Task: estimate the Boltzmann transport with scattering in proportion to the density of states (r2SCAN's bands fitted to HSE06's, with spin-orbit coupling) result for WC-type ZrTe.
Answer: undoped Seebeck coefficient at 600 K (scattering rate proportional to the DOS) 64 uV/K, thermopower at 600 K for electron doping of 10²⁰ cm⁻³ in the DOS scattering model 74 uV/K and thermoelectric power for 10²⁰ holes/cm³ at 600 K in the DOS scattering model 50 uV/K

Task: estimate the Boltzmann transport with scattering in proportion to the density of states (r2SCAN's bands fitted to HSE06's, with spin-orbit coupling) result for NaInBiSb₃ (Pnma, No. 62) (temperature: 600, bands: hse06).
Answer: undoped Seebeck coefficient at 600 K (scattering rate proportional to the DOS) -291 uV/K

Q: What does Boltzmann transport with scattering in proportion to the density of states (r2SCAN's bands fitted to HSE06's, with spin-orbit coupling) give for alpha-GeTe?
A: The undoped Seebeck coefficient at 600 K (scattering rate proportional to the DOS) is -130 uV/K, the thermopower at 600 K for electron doping of 10²¹ cm⁻³ in the DOS scattering model is -32 uV/K and the p-type Seebeck coefficient S (p = 10²¹ cm⁻³, T = 600 K, τ⁻¹ ∝ DOS) is 23 uV/K.

Q: What does Boltzmann transport with scattering in proportion to the density of states (r2SCAN's bands fitted to HSE06's, with spin-orbit coupling) give for WSi₂ (Cccm, No. 66)?
A: The undoped Seebeck coefficient at 600 K (scattering rate proportional to the DOS) is 14 uV/K, the thermopower at 600 K for electron doping of 10²⁰ cm⁻³ in the DOS scattering model is 13 uV/K and the thermoelectric power for 10²⁰ holes/cm³ at 600 K in the DOS scattering model is 14 uV/K.

Task: estimate the Boltzmann transport with scattering in proportion to the density of states (r2SCAN's bands fitted to HSE06's, with spin-orbit coupling) result for Ru₂GeSi (P2₁, No. 4) (temperature: 600, bands: hse06).
Answer: undoped Seebeck coefficient at 600 K (scattering rate proportional to the DOS) 329 uV/K

Task: estimate the Boltzmann transport with scattering in proportion to the density of states (r2SCAN's bands fitted to HSE06's, with spin-orbit coupling) result for Tl4SnTe3 (I4/mcm) (temperature: 600, bands: hse06).
Answer: undoped Seebeck coefficient at 600 K (scattering rate proportional to the DOS) -111 uV/K

Q: What does Boltzmann transport with scattering in proportion to the density of states (r2SCAN's bands fitted to HSE06's, with spin-orbit coupling) give for Ru₁₆Ge₇Si₉ (R3, No. 146) (temperature: 600, bands: hse06)?
A: The undoped Seebeck coefficient at 600 K (scattering rate proportional to the DOS) is 359 uV/K.

Q: What does scattering in proportion to the density of states in r2SCAN with spin-orbit coupling give for HfTeS (P2/m, No. 10) (temperature: 600)?
A: The undoped Seebeck coefficient at 600 K (scattering rate proportional to the DOS) is 103 uV/K.